Computed values

According to PBEsol, Hg1 Na2 Se1 Si1 Te3 (space group Cm, monoclinic) has a ΔE<sub>f</sub> of -0.44 eV/atom.

At the optB88-vdW level, Br6 Cu1 Hf1 Li1 (space group R3, rhombohedral) shows a ΔE<sub>f</sub> of -1.50 eV/atom.

According to r2SCAN, Ag1 Cu1 N2 O2 Sn2 (space group Pm, monoclinic) has a ΔE<sub>f</sub> of -0.36 eV/atom.

According to r2SCAN+SOC, Sc1 W10 Y1 (space group C2/m, monoclinic) has a ΔE<sub>f</sub> of 0.25 eV/atom.